Simulation summary

formula & symmetry & case & method & Seebeck coefficient S at 300 K and zero doping for a scattering rate proportional to the density of states [μV K⁻¹] \\
\hline
TlCuTe & Pnma & temperature: 300 & scattering in proportion to the density of states in r2SCAN with spin-orbit coupling & -236 \\
hexagonal Nb₂BeBP & P6̄m2 & temperature: 300 & scattering in proportion to the density of states in r2SCAN with spin-orbit coupling & 0 \\
Bi2SCl & R-3m & temperature: 300 & scattering in proportion to the density of states in r2SCAN with spin-orbit coupling & 20 \\
tetragonal MgZrNi₂Bi₂ & I4̄2d & temperature: 300 & scattering in proportion to the density of states in r2SCAN with spin-orbit coupling & 447 \\